Computed values

PBE gives ordered AlSe$_{0.5}$S$_{0.5}$ [#31] (+0.8% uniaxial strain along [100]) a lattice constant a of 3.775 Å, a lattice constant b of 9.345 Å, a lattice constant c of 5.783 Å, a density of 2.686 g/cm³, a mean distance to the nearest neighbour of 2.389 Å and a shortest distance from Se to its first shell of neighbours of 2.455 Å.